Computed values

Calculations on the reaction GeH4(g) → GeH3* + H* (dissociative adsorption; GeH3 goes to the N atom and H to the Al atom) at two bonded surface atoms (bare Al and bare N) on clean AlN(10-10) (1.23 nm² cell) with r2SCAN+rVV10 yield a length of the newly formed Ge-N bond in the product of 1.85 angstrom and a length of the newly formed H-Al bond in the product of 1.61 angstrom.